r2SCAN+U gives Ta2Fe2LaSr3O12 (P1, triclinic) an avg. Bader charge (Sr) of 1.63 e, an avg. Bader charge (La) of 2.16 e, an avg. Bader charge (Fe) of 1.73 e, an avg. Bader charge (Ta) of 2.95 e and an avg. Bader charge (O) of -1.37 e. r²SCAN gives Rh9IrZn2 (P4/mmm) an avg. Bader charge (Rh) of -0.10 e, an avg. Bader charge (Ir) of -0.11 e and an avg. Bader charge (Zn) of 0.52 e. r²SCAN predicts that WTc2Se4 (P1) has an avg. Bader charge (W) of 1.11 e, an avg. Bader charge (Tc) of 0.57 e and an avg. Bader charge (Se) of -0.57 e. r²SCAN gives Na3Pb2US6 (C2/m) an avg. Bader charge (Na) of 0.87 e, an avg. Bader charge (Pb) of 1.07 e, an avg. Bader charge (U) of 2.18 e and an avg. Bader charge (S) of -1.16 e.